1. LiCuH (No. 123): PET-OMat-S (machine-learned potential) (remark: doubtful: it relaxed to a cell whose proportions differ from the given one's by over 8%) volume 9.2 Å³ per atom